Within RPBE//rev-vdW-DF2, the surface reaction MoOI2_ads → MoOI_ads + I_ads on Mo(110) with 10.7 × 10¹⁴ cm⁻² of preadsorbed O (surface cell area 1.12 nm²) (remark: the layer rearranges into a higher form than its reference, and a lower one may exist; the layer has a lower arrangement that the search missed; the barrier may be too high, as the path starts above the reactants' lowest state; no saddle, and the path may rise further) is found to have an energy of the proposed path's top above the separately adsorbed products of 2.50 eV. Within RPBE on rescaled PBEsol geometries, the Mn impurity on the (100) surface of Cu (copper) (space group Fm-3m) ((9 -1 1) vicinal slab, no reconstruction, steps ∥ [011], terraces 11.4 Å across, 1 step-bound Mn adatom/7.6 Å of step) is found to have a magnetic moment of Mn of 4.2 μB.